With r2SCAN, we obtain for YPO4 (space group P21/c) (remark: with a line 96% as strong at 1002 cm⁻¹) a strongest infrared line between 770 and 1250 cm⁻¹ of 1034 cm⁻¹.